Computed values

HSE06 hybrid DFT gives rhombohedral Rb₂K₂BeAs₂(112̄0) in R3̄m, #166 (8.5 Å thick) an ionization energy of 2.93 eV.